Calculated properties

adsorbed HCl on Si-terminated Mo3Si(110)
functional: detailed balance with unit sticking on rev-vdW-DF2
remark: this method missed its lab check on binding energies
log10(kd/s⁻¹) for desorption at 200 °C: 11.6
log10(kd/s⁻¹) for desorption at 300 °C: 12.0
log10(kd/s⁻¹) for desorption at 400 °C: 12.2